Within MACE-MPA-0 (machine-learned potential), the (0001) surface plane of intermetallic MnPt₂Ni₉ (space group #164) (12.4 Å thick film) is found to have a γ_surf of 1.82 J m-2.

The (110) surface plane of intermetallic TiTa₂Ru₄Al (space group #123) (8.7 Å thick film) was studied in GGA-PBEsol, where its γ_surf equals 2.56 J m-2.